First-principles data

1. intermetallic BaLa [P-6m2, No. 187]: HSEsol compression modulus 16 GPa
2. Sb8Te5S7 [Pm]: DFT-LDA (remark: doubtful: it includes the strain energy of another functional's geometry) E_mix (ref. Sb2S3 and Sb2Te3, both Pnma) 45.01 meV atom⁻¹
3. titanium palladium antimonide (Ti6PdSb) [Pm-3, No. 200]: MACE-MPA-0 (machine-learned potential) polycrystalline longitudinal sound velocity 5.870 km s⁻¹, shear sound speed (polycrystalline) 2.899 km s⁻¹, Debye characteristic temperature from elastic data 378.6 K
4. intermetallic YNiAl [P-62m, No. 189]: r2SCAN meta-GGA electrical resistivity at 300 K 41 μΩ cm